Simulation summary

crystal  symmetry  system  method  electron affinity [eV]
cubic AuBiTe (001)  P2$_1$3, cubic  3.4-Å-thick slab  HSE12s  4.37
BeCdO2  I-42d  (110) surface, 6.5 Å film  TASK  2.67
cubic Cs$_3$IrH$_6$ (110)  Fm-3m, cubic  6.3-Å-thick slab  HSE06  1.04
RbNa2SbO4  I-42m  (100) surface, 11.9 Å film  PBEsol  3.91